With HSE06, we obtain for ScInS3 (Cmc21) a computed band gap E_g of 2.79 eV.